First-principles data

tetragonal ordered Zr₂Ga₀.₅Al₀.₅ (space group P4/mcc, No. 124) was studied in DFT (r2SCAN), where its cell length a equals 6.767 angstrom and its cell length c equals 5.423 angstrom.
Neutral Ir on the Al site (Ir_Al) in tetragonal Ir₃InAl₂ (space group P4/mmm, No. 123) (24-atom cell, from the pure elements) was studied in DFT (LDA) (remark: doubtful: it includes the strain energy of another functional's geometry), where its formation enthalpy equals 3.51 eV.
Nb incorporated on the Zr sublattice (Nb_Zr) in tetragonal CrTi₂ZrN₄ (space group P4/mmm, No. 123) (1 in 4) was studied in DFT-PBEsol (remark: doubtful), where its M_tot per cell equals 9.85 μ_B.
Within r2SCAN+rVV10, the (11-20) facet of trigonal CrMoCN (space group P-3m1, No. 164) (6.9 Å film) (remark: doubtful: it includes the strain energy of another functional's geometry) is found to have a surface energy σ of 3.25 J/m2.